DFT results

compound	method	remark	result	experimental value
crystalline TaW on amorphous Al2O3 with 7 O/nm² between them	r2SCAN meta-GGA	a learned potential made the glass; this method failed its lab check	effective work function 4.568 eV	-
amorphous Al2O3/GaN (0001) interface	r2SCAN with dielectric-dependent hybrid r2SCAN band edges	a learned potential made the glass; this method failed its lab check	hole barrier 1.86 eV; photoemission threshold 5.50 eV	the interface of GaN with Al2O3: valence band offset = 1.8 eV (in size, film, plasma-enhanced ALD Al2O3, XPS and UPS)